Simulation summary

| formula | symmetry | functional | result |
|---|---|---|---|
| CdY2O4 | Fd-3m, cubic | r2SCAN meta-GGA | volume 15.4 Å³/atom |
| TlLiSO4 | P63, hexagonal | DD-r2SCANH with spin-orbit coupling | excess of the least direct gap over the band gap by DD-r2SCANH 0.12 eV |
| YSI | Pmmn, orthorhombic | HSE06+D3 | formation energy -2.06 eV/atom |
| TiS2O7 | P3, trigonal | r2SCAN meta-GGA | volume 13.8 Å³/atom |